Q: What does DFT-r2SCAN give for Nb2AgRuIr2Cu2 [#47] (2/2 superlattice)?
A: The mean distance from Ag to its 12 nearest neighbours is 2.751 Å.

Task: estimate the DFT-PBEsol result for CoAgCu4 [C2/m] (2 + 2 superlattice).
Answer: mean distance from Ag to its 12 nearest neighbours 2.617 Å and mean distance from Co to its 12 nearest neighbours 2.558 Å